With HSE06+SOC, we obtain for conduction electrons in Ba₃SnTeS₄ (Cmcm) a thermoelectric power (TEP) at 600 K with doping of 1e+18 per cubic centimetre of -541 uV/K, a thermoelectric power (TEP) at 600 K with doping of 1e+19 per cubic centimetre of -344 uV/K, a thermoelectric power (TEP) at 600 K with doping of 1e+20 per cubic centimetre of -163 uV/K and a thermoelectric power (TEP) at 600 K with doping of 1e+21 per cubic centimetre of -50 uV/K.